DFT results

LiLa2CuO2S2 (space group P-4m2) by hybrid DFT (HSE06) → calculated band gap 3.4 eV
Hf₂ZrZn₃Al₆ (space group #12) by hybrid DFT (HSE06) → calculated band gap 0.0 eV
Ag₃IrAu₂ (space group #123) by DFT (LDA) → calculated band gap 0.0 eV
LaRhC₂ (space group #38) by SG4 → calculated band gap 0.0 eV
CdHgZnTe₃ (space group #25) by hybrid DFT (HSE06) → calculated band gap 1.1 eV
CdZn6O7 (space group R3m) by HISS+SOC → calculated band gap 2.4 eV
Sc₂TeSeH₂ (space group #187) by hybrid DFT (HSE06) → calculated band gap 1.4 eV
Ag2Zn2In2TeSe5 (space group P1) by hybrid DFT (HSE06) → calculated band gap 1.0 eV
YScAs (space group #129) by DFT (PBEsol) → calculated band gap 0.0 eV
ZrNbMo₄ (space group #164), on the lattice of WNbMo4 by DFT (PBEsol) → calculated band gap 0.0 eV
KRb₃SeSO₆ (space group #156) by DFT (r2SCAN) → calculated band gap 4.6 eV
ordered Hf₀.₅Zr₀.₅O₂ (space group #59), 2 + 2 superlattice by hybrid DFT (HSE06) → calculated band gap 5.9 eV
VTi₂SiC₄ (space group #156), -1% uniaxial strain along [11-20] by MS-PBEl → calculated band gap 0.0 eV
LiScC (space group #216) by mTASK → calculated band gap 1.6 eV
LiCuGa₂Se₄ (space group #82) by r²SCAN+rVV10 → calculated band gap 1.4 eV
YPdAs (space group #186) by hybrid DFT (HSE06) → calculated band gap 0.0 eV